Relaxed structures from a DFT study of P at the Σ11 (332)[1-10] symmetric tilt grain boundary in fcc Cu

They can include metastable forms and reference structures, such as a clean host or a free molecule. Learned potentials proposed many of the starting structures, and made any amorphous part.

A periodic cell (247 Cu and 1 P atoms), relaxed in r2SCAN with the first 40 atoms held:
248
Lattice="10.1135 0 0 5.0567 11.8591 0 0 0 24.1077" pbc="T T T"
Cu 1.264 0.145 0.593
Cu 3.793 0.145 0.593
Cu 6.321 0.145 0.593
Cu 8.849 0.145 0.593
Cu 2.528 2.314 0.646
Cu 5.057 2.314 0.646
Cu 7.585 2.314 0.646
Cu 10.113 2.314 0.646
Cu 3.793 4.415 1.07
Cu 6.321 4.415 1.07
Cu 8.849 4.415 1.07
Cu 11.377 4.415 1.07
Cu 5.057 6.715 1.414
Cu 7.585 6.715 1.414
Cu 10.113 6.715 1.414
Cu 12.641 6.715 1.414
Cu 6.321 8.959 1.498
Cu 8.849 8.959 1.498
Cu 11.377 8.959 1.498
Cu 13.906 8.959 1.498
Cu 3.793 3.03 22.609
Cu 6.321 3.03 22.609
Cu 8.849 3.03 22.609
Cu 11.377 3.03 22.609
Cu 2.528 0.786 22.694
Cu 5.057 0.786 22.694
Cu 7.585 0.786 22.694
Cu 10.113 0.786 22.694
Cu 6.321 10.344 23.037
Cu 8.849 10.344 23.037
Cu 11.377 10.344 23.037
Cu 13.906 10.344 23.037
Cu 3.793 6.074 23.515
Cu 6.321 6.074 23.515
Cu 8.849 6.074 23.515
Cu 11.377 6.074 23.515
Cu 5.057 8.244 23.462
Cu 7.585 8.244 23.462
Cu 10.113 8.244 23.462
Cu 12.641 8.244 23.462
Cu 5.057 10.948 2.368
Cu 7.585 10.944 2.361
Cu 10.114 10.945 2.363
Cu 12.643 10.944 2.361
Cu 1.264 1.305 2.7
Cu 3.793 1.304 2.697
Cu 6.322 1.305 2.696
Cu 8.851 1.305 2.7
Cu 2.527 3.447 2.986
Cu 5.057 3.449 2.982
Cu 7.588 3.447 2.985
Cu 10.114 3.448 2.982
Cu 3.791 5.647 3.298
Cu 6.322 5.647 3.297
Cu 8.85 5.648 3.295
Cu 11.377 5.648 3.296
Cu 5.057 7.878 3.578
Cu 7.584 7.881 3.574
Cu 10.114 7.88 3.577
Cu 12.644 7.88 3.576
Cu 6.319 9.932 4.185
Cu 8.848 9.932 4.184
Cu 11.377 9.932 4.185
Cu 13.906 9.932 4.186
Cu 2.528 0.221 4.608
Cu 5.057 0.224 4.616
Cu 7.584 0.222 4.608
Cu 10.112 0.229 4.629
Cu 1.262 2.404 4.925
Cu 3.796 2.406 4.915
Cu 6.319 2.407 4.915
Cu 8.851 2.405 4.925
Cu 2.526 4.585 5.213
Cu 5.056 4.589 5.211
Cu 7.587 4.587 5.212
Cu 10.113 4.59 5.21
Cu 3.791 6.779 5.519
Cu 6.321 6.78 5.518
Cu 8.845 6.784 5.512
Cu 11.381 6.784 5.514
Cu 5.056 8.888 6.024
Cu 7.583 8.892 6.026
Cu 10.112 8.887 6.024
Cu 12.642 8.892 6.026
Cu 6.319 11.001 6.535
Cu 8.85 10.995 6.535
Cu 11.374 10.995 6.537
Cu 13.904 11 6.537
Cu 2.548 1.324 6.825
Cu 5.057 1.335 6.844
Cu 7.566 1.324 6.825
Cu 10.114 1.343 6.866
Cu 3.794 3.519 7.133
Cu 6.322 3.519 7.133
Cu 8.848 3.525 7.132
Cu 11.382 3.523 7.13
Cu 2.524 5.699 7.441
Cu 5.055 5.7 7.436
Cu 7.587 5.698 7.44
Cu 10.113 5.728 7.426
Cu 6.321 7.849 7.864
Cu 3.791 7.85 7.864
Cu 8.846 7.859 7.868
Cu 11.38 7.861 7.869
Cu 5.054 9.896 8.479
Cu 7.579 9.902 8.482
Cu 10.112 9.902 8.483
Cu 12.643 9.903 8.484
Cu 1.269 0.261 8.755
Cu 3.792 0.273 8.759
Cu 6.32 0.272 8.76
Cu 8.847 0.262 8.758
Cu 2.534 2.473 9.058
Cu 5.056 2.476 9.07
Cu 7.577 2.474 9.061
P 10.111 2.491 9.076
Cu 3.787 4.617 9.358
Cu 6.319 4.617 9.358
Cu 8.852 4.606 9.364
Cu 11.367 4.605 9.361
Cu 5.055 6.836 9.68
Cu 7.588 6.829 9.681
Cu 10.113 6.835 9.685
Cu 12.637 6.831 9.682
Cu 3.788 8.805 10.575
Cu 6.322 8.804 10.575
Cu 8.847 8.819 10.567
Cu 11.377 8.819 10.566
Cu 7.584 11.07 10.643
Cu 10.114 11.064 10.645
Cu 12.644 11.07 10.644
Cu 5.057 11.035 10.651
Cu 1.25 1.525 10.959
Cu 3.786 1.51 10.982
Cu 6.326 1.512 10.983
Cu 8.861 1.527 10.962
Cu 2.546 3.62 11.435
Cu 5.056 3.612 11.415
Cu 7.567 3.62 11.434
Cu 10.113 3.631 11.455
Cu 3.796 5.792 11.459
Cu 6.318 5.792 11.459
Cu 8.848 5.791 11.461
Cu 11.38 5.79 11.46
Cu 6.322 11.737 12.636
Cu 8.853 11.715 12.646
Cu 11.376 11.715 12.646
Cu 13.909 11.736 12.636
Cu 10.115 9.547 12.704
Cu 5.058 9.554 12.712
Cu 7.585 9.555 12.704
Cu 12.645 9.555 12.705
Cu 3.791 7.452 13.122
Cu 6.323 7.452 13.122
Cu 8.849 7.452 13.124
Cu 11.379 7.452 13.124
Cu 2.529 5.157 13.47
Cu 5.058 5.153 13.468
Cu 7.586 5.158 13.47
Cu 10.114 5.157 13.472
Cu 1.268 2.907 13.561
Cu 3.798 2.913 13.574
Cu 6.32 2.913 13.572
Cu 8.849 2.906 13.558
Cu 2.532 0.916 14.419
Cu 5.058 0.918 14.415
Cu 7.584 0.917 14.416
Cu 10.115 0.918 14.416
Cu 6.322 10.564 14.746
Cu 13.908 10.563 14.746
Cu 8.851 10.558 14.753
Cu 11.379 10.558 14.752
Cu 5.058 8.416 15.039
Cu 7.586 8.418 15.041
Cu 10.115 8.416 15.042
Cu 12.644 8.417 15.041
Cu 3.794 6.218 15.352
Cu 6.321 6.219 15.352
Cu 8.85 6.218 15.354
Cu 11.378 6.218 15.354
Cu 2.53 3.987 15.635
Cu 5.059 3.99 15.64
Cu 7.589 3.988 15.634
Cu 10.116 3.986 15.636
Cu 1.266 1.931 16.237
Cu 3.795 1.933 16.238
Cu 6.322 1.933 16.237
Cu 8.851 1.932 16.236
Cu 5.059 11.638 16.667
Cu 7.587 11.638 16.669
Cu 10.115 11.639 16.667
Cu 12.644 11.638 16.667
Cu 6.323 9.459 16.971
Cu 8.851 9.458 16.974
Cu 11.381 9.457 16.974
Cu 13.91 9.459 16.971
Cu 5.057 7.276 17.267
Cu 7.585 7.275 17.267
Cu 10.114 7.275 17.268
Cu 12.643 7.275 17.267
Cu 3.794 5.082 17.577
Cu 6.324 5.083 17.576
Cu 8.851 5.082 17.577
Cu 11.38 5.082 17.577
Cu 2.529 2.97 18.08
Cu 5.058 2.97 18.081
Cu 7.586 2.97 18.08
Cu 10.114 2.969 18.081
Cu 1.263 0.859 18.587
Cu 3.792 0.86 18.588
Cu 6.32 0.859 18.587
Cu 8.848 0.859 18.586
Cu 5.058 10.525 18.896
Cu 7.586 10.525 18.897
Cu 10.114 10.525 18.896
Cu 12.643 10.524 18.896
Cu 3.791 8.343 19.188
Cu 6.32 8.343 19.188
Cu 8.847 8.342 19.189
Cu 11.376 8.342 19.189
Cu 5.056 6.162 19.495
Cu 7.585 6.162 19.497
Cu 10.113 6.161 19.496
Cu 12.641 6.162 19.496
Cu 3.793 4.009 19.922
Cu 6.321 4.009 19.922
Cu 8.85 4.008 19.922
Cu 11.378 4.008 19.922
Cu 2.528 1.956 20.53
Cu 5.057 1.955 20.53
Cu 7.584 1.955 20.53
Cu 10.113 1.955 20.53
Cu 6.322 11.583 20.81
Cu 8.851 11.583 20.81
Cu 11.379 11.582 20.81
Cu 13.907 11.582 20.809
Cu 5.056 9.382 21.122
Cu 7.585 9.382 21.122
Cu 10.113 9.382 21.122
Cu 12.641 9.382 21.122
Cu 3.792 7.238 21.411
Cu 6.321 7.238 21.411
Cu 8.849 7.239 21.413
Cu 11.377 7.239 21.412
Cu 2.529 5.017 21.745
Cu 5.057 5.017 21.745
Cu 7.586 5.017 21.746
Cu 10.114 5.017 21.745

A slab (247 Cu and 1 P atoms), relaxed in r2SCAN with the first 40 atoms held:
248
Lattice="10.1135 0 0 5.0567 11.8591 0 0 0 36.2" pbc="T T F"
Cu 3.795 3.041 16.538
Cu 6.323 3.041 16.538
Cu 8.852 3.041 16.538
Cu 11.379 3.041 16.538
Cu 2.531 0.816 16.65
Cu 5.059 0.816 16.65
Cu 7.587 0.816 16.65
Cu 10.115 0.816 16.65
Cu 6.323 10.397 17.02
Cu 8.852 10.397 17.02
Cu 11.379 10.397 17.02
Cu 13.908 10.397 17.02
Cu 3.795 6.149 17.54
Cu 6.323 6.149 17.54
Cu 8.852 6.149 17.54
Cu 11.379 6.149 17.54
Cu 5.059 8.313 17.496
Cu 7.587 8.313 17.496
Cu 10.115 8.313 17.496
Cu 12.644 8.313 17.496
Cu 1.266 0.22 18.663
Cu 3.795 0.22 18.663
Cu 6.323 0.22 18.663
Cu 8.852 0.22 18.663
Cu 2.531 2.384 18.707
Cu 5.059 2.384 18.707
Cu 7.587 2.384 18.707
Cu 10.115 2.384 18.707
Cu 3.795 4.467 19.183
Cu 6.323 4.467 19.183
Cu 8.852 4.467 19.183
Cu 11.379 4.467 19.183
Cu 5.059 6.745 19.553
Cu 7.587 6.745 19.553
Cu 10.115 6.745 19.553
Cu 12.644 6.745 19.553
Cu 6.323 8.971 19.665
Cu 8.852 8.971 19.665
Cu 11.379 8.971 19.665
Cu 13.908 8.971 19.665
Cu 6.318 11.565 6.494
Cu 8.847 11.565 6.494
Cu 11.375 11.566 6.493
Cu 13.903 11.566 6.494
Cu 5.054 9.45 6.796
Cu 7.582 9.45 6.796
Cu 10.111 9.45 6.795
Cu 12.64 9.451 6.795
Cu 3.79 7.313 7.146
Cu 6.319 7.313 7.146
Cu 8.847 7.313 7.146
Cu 11.375 7.313 7.146
Cu 2.526 5.167 7.498
Cu 5.055 5.167 7.499
Cu 7.583 5.167 7.499
Cu 10.111 5.167 7.498
Cu 3.791 3.023 7.849
Cu 6.319 3.023 7.849
Cu 8.848 3.023 7.849
Cu 11.376 3.023 7.85
Cu 2.526 0.908 8.237
Cu 5.055 0.908 8.237
Cu 7.583 0.908 8.237
Cu 10.112 0.908 8.238
Cu 6.32 10.577 8.7
Cu 8.848 10.577 8.7
Cu 11.376 10.576 8.7
Cu 13.905 10.577 8.7
Cu 5.057 8.393 9.038
Cu 7.585 8.393 9.038
Cu 10.113 8.393 9.038
Cu 12.642 8.393 9.037
Cu 3.792 6.221 9.392
Cu 6.32 6.221 9.393
Cu 8.848 6.221 9.392
Cu 11.377 6.221 9.392
Cu 2.529 4.054 9.755
Cu 5.057 4.054 9.755
Cu 7.585 4.054 9.755
Cu 10.114 4.054 9.755
Cu 1.265 1.913 10.167
Cu 3.793 1.913 10.166
Cu 6.322 1.913 10.166
Cu 8.85 1.913 10.166
Cu 5.059 11.651 10.591
Cu 7.587 11.651 10.591
Cu 10.116 11.651 10.59
Cu 12.644 11.651 10.59
Cu 6.323 9.476 10.937
Cu 8.851 9.476 10.936
Cu 11.38 9.476 10.935
Cu 13.908 9.476 10.935
Cu 5.059 7.3 11.287
Cu 7.587 7.3 11.287
Cu 10.116 7.3 11.287
Cu 12.644 7.3 11.287
Cu 3.795 5.127 11.655
Cu 6.323 5.127 11.655
Cu 8.851 5.127 11.655
Cu 11.38 5.127 11.654
Cu 2.529 2.977 12.062
Cu 5.058 2.977 12.062
Cu 7.586 2.977 12.062
Cu 10.114 2.977 12.063
Cu 1.264 0.863 12.524
Cu 3.792 0.863 12.523
Cu 6.321 0.863 12.522
Cu 8.849 0.862 12.523
Cu 10.113 10.547 12.85
Cu 12.641 10.547 12.85
Cu 5.056 10.548 12.851
Cu 7.585 10.548 12.851
Cu 3.79 8.38 13.187
Cu 6.319 8.379 13.187
Cu 8.848 8.38 13.187
Cu 11.376 8.38 13.188
Cu 5.055 6.208 13.546
Cu 7.584 6.208 13.546
Cu 10.112 6.208 13.545
Cu 12.64 6.208 13.545
Cu 3.792 4.03 13.946
Cu 6.321 4.031 13.945
Cu 8.849 4.031 13.946
Cu 11.378 4.03 13.945
Cu 2.529 1.957 14.467
Cu 5.057 1.957 14.467
Cu 7.585 1.957 14.467
Cu 10.113 1.957 14.467
Cu 6.322 11.606 14.767
Cu 8.85 11.606 14.766
Cu 11.378 11.606 14.765
Cu 13.906 11.606 14.767
Cu 5.058 9.428 15.109
Cu 7.586 9.428 15.109
Cu 10.114 9.428 15.109
Cu 12.642 9.428 15.11
Cu 3.794 7.301 15.439
Cu 6.323 7.301 15.44
Cu 8.851 7.301 15.439
Cu 11.379 7.301 15.44
Cu 2.53 5.069 15.775
Cu 5.059 5.069 15.775
Cu 7.587 5.069 15.776
Cu 10.116 5.069 15.775
Cu 5.059 10.997 20.43
Cu 7.585 10.996 20.43
Cu 10.115 10.998 20.428
Cu 12.643 10.998 20.429
Cu 1.266 1.368 20.764
Cu 3.794 1.37 20.767
Cu 6.323 1.371 20.766
Cu 8.852 1.371 20.766
Cu 2.529 3.496 21.089
Cu 5.058 3.497 21.095
Cu 7.586 3.497 21.094
Cu 10.115 3.496 21.088
Cu 3.796 5.676 21.435
Cu 6.323 5.676 21.439
Cu 8.85 5.676 21.434
Cu 11.379 5.676 21.432
Cu 5.059 7.885 21.736
Cu 7.585 7.885 21.736
Cu 10.113 7.886 21.734
Cu 12.644 7.887 21.734
Cu 6.321 9.954 22.266
Cu 8.848 9.958 22.26
Cu 11.377 9.96 22.26
Cu 13.907 9.958 22.26
Cu 2.528 0.277 22.658
Cu 5.055 0.278 22.66
Cu 7.584 0.279 22.661
Cu 10.112 0.277 22.66
Cu 1.262 2.449 23.012
Cu 3.787 2.452 23.018
Cu 6.319 2.451 23.021
Cu 8.85 2.452 23.019
Cu 2.527 4.618 23.344
Cu 10.112 4.618 23.343
Cu 5.055 4.618 23.355
Cu 7.585 4.617 23.355
Cu 3.793 6.791 23.679
Cu 6.32 6.791 23.685
Cu 8.846 6.792 23.678
Cu 11.377 6.793 23.673
Cu 10.112 8.904 24.142
Cu 12.642 8.903 24.142
Cu 5.052 8.898 24.154
Cu 7.588 8.898 24.154
Cu 6.322 11.053 24.544
Cu 8.849 11.054 24.549
Cu 13.907 11.054 24.549
Cu 11.379 11.057 24.551
Cu 2.528 1.369 24.915
Cu 5.055 1.373 24.919
Cu 7.588 1.373 24.919
Cu 10.115 1.369 24.915
Cu 3.789 3.548 25.269
Cu 6.322 3.549 25.274
Cu 8.855 3.548 25.269
Cu 11.378 3.545 25.259
Cu 2.531 5.72 25.601
Cu 5.057 5.723 25.615
Cu 7.585 5.724 25.616
Cu 10.111 5.721 25.601
Cu 11.377 7.838 26.038
Cu 3.78 7.829 26.061
Cu 6.32 7.833 26.055
Cu 8.859 7.829 26.061
Cu 5.057 9.98 26.447
Cu 7.582 9.979 26.447
Cu 10.11 9.985 26.443
Cu 12.642 9.985 26.443
Cu 1.262 0.286 26.802
Cu 3.79 0.29 26.808
Cu 6.318 0.297 26.814
Cu 8.847 0.29 26.809
Cu 2.528 2.463 27.163
Cu 5.055 2.467 27.171
Cu 7.584 2.467 27.17
Cu 10.111 2.463 27.163
Cu 11.376 4.647 27.474
Cu 3.803 4.651 27.5
Cu 6.318 4.654 27.511
Cu 8.835 4.652 27.501
Cu 5.042 6.828 27.993
Cu 7.593 6.829 27.994
Cu 10.136 6.83 27.997
Cu 12.613 6.83 27.998
Cu 11.374 8.989 28.332
Cu 13.9 8.952 28.349
Cu 6.318 8.948 28.357
Cu 8.849 8.952 28.35
Cu 5.051 11.094 28.701
Cu 7.584 11.094 28.7
Cu 10.107 11.11 28.703
Cu 12.642 11.109 28.704
Cu 1.262 1.368 29.046
Cu 3.785 1.397 29.058
Cu 6.319 1.395 29.058
Cu 8.852 1.398 29.057
Cu 2.514 3.515 29.411
Cu 5.045 3.535 29.409
Cu 7.591 3.535 29.408
Cu 10.123 3.516 29.41
P 11.376 5.53 29.677
Cu 6.318 5.633 29.723
Cu 3.724 5.64 29.752
Cu 8.912 5.641 29.753

A slab (248 Cu and 1 P atoms), relaxed in r2SCAN with the first 40 atoms held:
249
Lattice="10.1135 0 0 5.0567 11.8591 0 0 0 36.2" pbc="T T F"
Cu 3.795 3.041 16.538
Cu 6.323 3.041 16.538
Cu 8.852 3.041 16.538
Cu 11.379 3.041 16.538
Cu 2.531 0.816 16.65
Cu 5.059 0.816 16.65
Cu 7.587 0.816 16.65
Cu 10.115 0.816 16.65
Cu 6.323 10.397 17.02
Cu 8.852 10.397 17.02
Cu 11.379 10.397 17.02
Cu 13.908 10.397 17.02
Cu 3.795 6.149 17.54
Cu 6.323 6.149 17.54
Cu 8.852 6.149 17.54
Cu 11.379 6.149 17.54
Cu 5.059 8.313 17.496
Cu 7.587 8.313 17.496
Cu 10.115 8.313 17.496
Cu 12.644 8.313 17.496
Cu 1.266 0.22 18.663
Cu 3.795 0.22 18.663
Cu 6.323 0.22 18.663
Cu 8.852 0.22 18.663
Cu 2.531 2.384 18.707
Cu 5.059 2.384 18.707
Cu 7.587 2.384 18.707
Cu 10.115 2.384 18.707
Cu 3.795 4.467 19.183
Cu 6.323 4.467 19.183
Cu 8.852 4.467 19.183
Cu 11.379 4.467 19.183
Cu 5.059 6.745 19.553
Cu 7.587 6.745 19.553
Cu 10.115 6.745 19.553
Cu 12.644 6.745 19.553
Cu 6.323 8.971 19.665
Cu 8.852 8.971 19.665
Cu 11.379 8.971 19.665
Cu 13.908 8.971 19.665
P 10.115 1.701 6.245
Cu 8.86 11.58 6.491
Cu 11.371 11.581 6.492
Cu 6.338 11.661 6.46
Cu 13.894 11.661 6.461
Cu 5.059 9.491 6.797
Cu 7.574 9.492 6.792
Cu 10.115 9.461 6.785
Cu 12.657 9.492 6.793
Cu 3.793 7.337 7.136
Cu 6.324 7.337 7.137
Cu 8.849 7.333 7.135
Cu 11.382 7.333 7.135
Cu 2.533 5.18 7.481
Cu 5.058 5.186 7.484
Cu 7.584 5.181 7.482
Cu 10.114 5.184 7.476
Cu 1.276 2.992 7.719
Cu 8.841 2.993 7.718
Cu 3.804 3.034 7.84
Cu 6.313 3.035 7.838
Cu 5.059 0.918 8.243
Cu 2.554 0.905 8.274
Cu 7.563 0.906 8.274
Cu 10.116 0.853 8.401
Cu 6.33 10.566 8.697
Cu 8.851 10.581 8.694
Cu 11.38 10.581 8.694
Cu 13.902 10.566 8.697
Cu 5.059 8.393 9.033
Cu 7.592 8.391 9.032
Cu 10.116 8.401 9.027
Cu 12.641 8.39 9.033
Cu 3.794 6.222 9.382
Cu 6.324 6.222 9.382
Cu 8.856 6.215 9.374
Cu 11.374 6.215 9.374
Cu 2.509 4.039 9.709
Cu 7.61 4.038 9.71
Cu 10.116 4.032 9.713
Cu 5.059 4.061 9.747
Cu 1.275 1.926 10.202
Cu 3.796 1.924 10.172
Cu 6.325 1.925 10.172
Cu 8.845 1.927 10.201
Cu 5.061 11.638 10.626
Cu 7.585 11.653 10.595
Cu 10.118 11.656 10.591
Cu 12.651 11.652 10.595
Cu 6.326 9.468 10.938
Cu 8.853 9.478 10.93
Cu 11.383 9.478 10.93
Cu 13.91 9.468 10.937
Cu 5.061 7.296 11.281
Cu 7.593 7.293 11.275
Cu 10.118 7.298 11.275
Cu 12.642 7.293 11.276
Cu 3.789 5.121 11.635
Cu 6.332 5.121 11.634
Cu 8.855 5.121 11.635
Cu 11.381 5.121 11.635
Cu 2.536 2.983 12.07
Cu 5.059 2.981 12.058
Cu 7.583 2.985 12.07
Cu 10.116 2.985 12.073
Cu 1.268 0.866 12.54
Cu 3.795 0.865 12.524
Cu 6.323 0.864 12.525
Cu 8.85 0.866 12.541
Cu 7.584 10.549 12.85
Cu 10.115 10.546 12.849
Cu 12.645 10.548 12.85
Cu 5.058 10.539 12.865
Cu 3.792 8.373 13.183
Cu 6.324 8.373 13.184
Cu 8.85 8.378 13.181
Cu 11.378 8.378 13.18
Cu 5.058 6.2 13.532
Cu 7.588 6.204 13.537
Cu 10.114 6.205 13.534
Cu 12.642 6.204 13.536
Cu 3.798 4.034 13.943
Cu 6.321 4.034 13.943
Cu 8.85 4.034 13.945
Cu 11.381 4.034 13.944
Cu 2.534 1.959 14.472
Cu 5.06 1.959 14.468
Cu 7.587 1.96 14.473
Cu 10.117 1.961 14.473
Cu 6.324 11.604 14.772
Cu 8.853 11.605 14.765
Cu 11.38 11.606 14.766
Cu 13.909 11.604 14.773
Cu 5.059 9.419 15.113
Cu 7.587 9.426 15.106
Cu 10.116 9.426 15.108
Cu 12.645 9.426 15.108
Cu 3.795 7.295 15.434
Cu 6.324 7.295 15.434
Cu 8.852 7.298 15.434
Cu 11.38 7.299 15.435
Cu 2.531 5.069 15.774
Cu 5.059 5.069 15.776
Cu 7.587 5.069 15.775
Cu 10.116 5.07 15.774
Cu 5.059 10.999 20.428
Cu 7.588 10.999 20.428
Cu 10.116 10.998 20.427
Cu 12.644 10.999 20.428
Cu 1.267 1.371 20.764
Cu 3.795 1.371 20.764
Cu 6.324 1.371 20.764
Cu 8.852 1.371 20.764
Cu 2.529 3.499 21.095
Cu 5.058 3.498 21.094
Cu 7.586 3.498 21.094
Cu 10.115 3.497 21.095
Cu 3.794 5.676 21.437
Cu 6.322 5.676 21.437
Cu 8.85 5.676 21.436
Cu 11.379 5.676 21.436
Cu 5.057 7.886 21.736
Cu 7.585 7.885 21.736
Cu 10.114 7.885 21.736
Cu 12.642 7.885 21.736
Cu 6.321 9.959 22.259
Cu 8.85 9.959 22.258
Cu 11.378 9.959 22.258
Cu 13.906 9.959 22.258
Cu 2.527 0.278 22.658
Cu 5.056 0.278 22.658
Cu 7.584 0.278 22.658
Cu 10.113 0.278 22.659
Cu 1.263 2.449 23.017
Cu 3.791 2.449 23.016
Cu 6.32 2.449 23.016
Cu 8.848 2.449 23.017
Cu 2.528 4.617 23.354
Cu 5.056 4.617 23.353
Cu 7.585 4.617 23.354
Cu 10.113 4.618 23.353
Cu 3.793 6.791 23.68
Cu 6.321 6.791 23.681
Cu 8.85 6.791 23.681
Cu 11.378 6.791 23.681
Cu 5.058 8.905 24.141
Cu 7.587 8.905 24.142
Cu 10.115 8.906 24.142
Cu 12.643 8.905 24.141
Cu 6.324 11.055 24.55
Cu 8.853 11.055 24.55
Cu 11.381 11.055 24.549
Cu 13.909 11.055 24.55
Cu 2.531 1.369 24.918
Cu 5.06 1.369 24.917
Cu 7.588 1.369 24.917
Cu 10.116 1.369 24.918
Cu 3.795 3.545 25.269
Cu 6.324 3.544 25.268
Cu 8.853 3.544 25.268
Cu 11.38 3.545 25.269
Cu 2.531 5.72 25.614
Cu 5.059 5.72 25.613
Cu 7.588 5.72 25.614
Cu 10.116 5.72 25.614
Cu 3.794 7.841 26.037
Cu 6.323 7.841 26.038
Cu 8.851 7.841 26.038
Cu 11.379 7.841 26.038
Cu 5.058 9.982 26.45
Cu 7.587 9.982 26.45
Cu 10.115 9.982 26.45
Cu 12.643 9.982 26.45
Cu 1.264 0.29 26.812
Cu 3.793 0.29 26.812
Cu 6.321 0.29 26.812
Cu 8.849 0.289 26.812
Cu 2.529 2.462 27.167
Cu 5.057 2.461 27.167
Cu 7.586 2.461 27.166
Cu 10.114 2.461 27.167
Cu 3.792 4.646 27.505
Cu 6.321 4.645 27.504
Cu 8.849 4.645 27.505
Cu 11.377 4.646 27.505
Cu 5.056 6.836 27.967
Cu 7.584 6.836 27.967
Cu 10.113 6.836 27.967
Cu 12.641 6.836 27.967
Cu 6.32 8.95 28.355
Cu 8.849 8.95 28.355
Cu 11.377 8.95 28.355
Cu 13.905 8.95 28.355
Cu 5.056 11.095 28.706
Cu 7.584 11.095 28.706
Cu 10.112 11.095 28.706
Cu 12.64 11.095 28.706
Cu 1.263 1.382 29.059
Cu 3.791 1.382 29.059
Cu 6.32 1.382 29.058
Cu 8.848 1.381 29.059
Cu 2.527 3.519 29.409
Cu 5.055 3.519 29.409
Cu 7.584 3.519 29.409
Cu 10.112 3.519 29.409
Cu 3.791 5.635 29.711
Cu 6.319 5.634 29.711
Cu 8.848 5.634 29.711
Cu 11.376 5.635 29.712
